[transition-state theory on rev-vdW-DF2//r2SCAN+rVV10] bare (0001) face of ruthenium, reaction Ru(EtCp)2 → C14H17Ru* + H* (by C-H scission; Ru(EtCp)2 = bis(ethylcyclopentadienyl)ruthenium) at a full inhibitor layer of pyridine (bound by pyridine → pyridine*; 2.5 per nm²), less one molecule per cell,, surface cell area 1.57 nm², p = 10 Pa (remark: not checked against measurements; with estimated vibrations): Arrhenius activation energy of the reaction from the adsorbed state (250 °C) = 0.96 eV, log10 of the rate constant of the reaction from the adsorbed state in s⁻¹ (250 °C) = 3.6, log10 of the reverse rate constant in s⁻¹ (250 °C) = 9.9, log10 of the reaction probability per collision (250 °C) = -5.6
[harmonic transition-state theory on r2SCAN+rVV10//rev-vdW-DF2] the reaction Ti(N(CH3)2)(Cp)* → Ti(Cp)* + N(CH3)2* on Si-terminated C54-TiSi2(111) (remark: the same calculation in rev-vdW-DF2 missed its lab check on barriers): log10 of the forward rate constant in s⁻¹ (200 °C) = 8.0, log10 of the forward rate constant in s⁻¹ (300 °C) = 8.9, log10 of the forward rate constant in s⁻¹ (400 °C) = 9.5, log10 of the backward rate constant in s⁻¹ (300 °C, per site at unit coverages) = 3.6
[ωB97M(2)//PBE0-D3(BJ)] gas-phase reaction SiMe3(OMe) → SiHMe3 + HCHO (remark: not checked against measurements): reaction enthalpy at 298 K = 188.4 kJ/mol
[hybrid DFT (HSE06)] 4H-silicon carbide, P atom occupying a Si lattice site adjacent to a B atom occupying a C lattice site, minimum-energy configuration at every charge state (remark: not checked against measurements): lowest principal value of the elastic dipole (positive if it expands the crystal) (charge +1, Fermi level at the valence band top) = -1.7 eV, middle principal value of the elastic dipole (positive if it expands the crystal) (charge +1, Fermi level at the valence band top) = 4.0 eV, highest principal value of the elastic dipole (positive if it expands the crystal) (charge +1, Fermi level at the valence band top) = 7.2 eV
[ωB97M-V/SMD//B3LYP-D4] the aqueous cleavage of the Si-O bond of Si(OH)2F-OSiH3 (a cluster model of SiO2) by OH⁻, no further explicit waters, etchant at 1 mol/L, associative path (remark: this method missed its lab check; with so few waters the separated reactants lie too high, so the etchant seems too reactive): Gibbs energy of the reactant complex relative to the separated reactants (25 °C) = -66.6 kJ/mol, Gibbs energy of the first transition state relative to the separated reactants (Si-O forms and H transfer, 25 °C) = -13.1 kJ/mol, Gibbs energy of the intermediate relative to the separated reactants (adduct, 25 °C) = -81.4 kJ/mol, Gibbs energy of the second transition state relative to the separated reactants (Si-O breaks, 25 °C) = -36.9 kJ/mol, Gibbs energy of the product complex relative to the separated reactants (25 °C) = -60.0 kJ/mol
[rev-vdW-DF2] a-HfO2 surface at a coverage of 6.7 OH/nm², band of the O-H stretch of hydrogen-bonded OH bonded to Hf (one mode per cell), cell area 1.2 nm² (remark: such values missed their lab check in r2SCAN+rVV10; one small patch, and a learned potential made the glass): harmonic wavenumber = 3516 cm-1
[r2SCAN-D4//PBE0-D3(BJ)] the gas-phase reaction GeH → Ge + H: bond dissociation enthalpy at 298 K = 270.6 kJ/mol
[DFT-PBEsol] volume diffusion of Cl in BCC W (remark: the same calculation in r2SCAN missed its lab check): migration barrier of the pair of substitutional Cl and a vacancy on W sites = 2.60 eV, migration barrier of the Cl interstitial or interstitialcy = 0.08 eV
[ωB97M-V//r2SCAN+rVV10] otherwise clean In0.5Ga0.5P(110), reaction CH3* + H* → CH4(g) (recombinative desorption) at two bonded surface atoms (Ga-CH3 and P-H), 1.36 nm² cell (remark: not checked against measurements; one random arrangement of the alloy): reaction energy (to the separated products) = 0.12 eV, reaction energy (to the adsorbed products, before desorption) = -0.09 eV, desorption energy of the gaseous product = 0.21 eV
[hybrid DFT (HSE06)] YOsB4 in Pbam, geometry optimized at the r²SCAN level, axis convention c < a < b: ballistic conductance per area (across the (111) plane) = 0.214 ×10¹⁵ S/m²
[r2SCAN-D4//ωB97X-D3(BJ)] gaseous VO2(OH), name: hydroxodioxovanadium (remark: not checked against measurements; the double hybrid and the other functionals disagree): vertical ionization energy = 10.94 eV, adiabatic ionization energy = 10.43 eV, anion vertical detachment energy = 2.51 eV
[r2SCAN+rVV10] a single Cu adatom at an A step (with a square microfacet), with W in every second site of its edge, of Cu(111) (remark: this method missed its lab check on metal adatoms; the slab's magnetism may be an artefact; the added element's arrangement is assumed): adsorption energy at the step's foot, from the free atom (negative if bound) = -4.106 eV